Calculated properties

1. Nb5GaSb2(101) (I4/mcm): r²SCAN workfunction 4.07 eV
2. FeCo5Ga2(114) (I4/mmm): r²SCAN workfunction 4.81 eV
3. Cr3GaN (P-4m2), (110) surface: r²SCAN workfunction 4.17 eV
4. ordered ThSb0.5P0.5(10-14) (R-3m): GGA-PBEsol workfunction 3.31 eV
5. HfCuGe(101) (Pnma): r²SCAN workfunction 4.59 eV
6. ScNiCu(211) (Imma), nonmagnetic calculation: r²SCAN workfunction 3.79 eV
7. HfMoTc (Imma), (121) surface: r²SCAN workfunction 4.07 eV
8. MgPdAl (Imma), (013) surface: r²SCAN workfunction 4.09 eV
9. B2 ScAl(210): r²SCAN+rVV10 workfunction 3.75 eV
10. Mn2In2Ge(001) (P-3m1): r²SCAN workfunction 4.21 eV
11. ScCu2 (I4/mmm), (211) surface: r²SCAN workfunction 3.44 eV
12. Ba3Cu4Sb4(40-1) (C2/m): r²SCAN workfunction 2.89 eV
13. LaCuSb2(103) (P4/nmm): r²SCAN workfunction 3.93 eV
14. Nb5Si3(211) (I4/mcm): r²SCAN workfunction 4.25 eV
15. PrPd2Cu3(110) (Imm2): r²SCAN workfunction 4.39 eV
16. Ti4BN2(130) (Cmcm): r²SCAN workfunction 3.78 eV
17. Hf3AlO(130) (Cmcm): r²SCAN+rVV10 workfunction 4.03 eV
18. Th2GeI2(0001) (R-3m): rVV10 workfunction 3.92 eV
19. Pd3Pb(110) (Pm-3m): r²SCAN workfunction 4.29 eV
20. ErRhSn(10-10) (P-62m): r²SCAN workfunction 3.69 eV
21. Hf6C5O(10-1) (C2/m): r²SCAN workfunction 3.08 eV
22. ZrNiGe2(001) (P4/nmm), nonmagnetic calculation: GGA-PBEsol workfunction 4.38 eV
23. Hf3Ta2Ge3(11-22) (P63/mcm): r²SCAN workfunction 3.97 eV
24. ThPd(211) (Pnma): r²SCAN workfunction 3.25 eV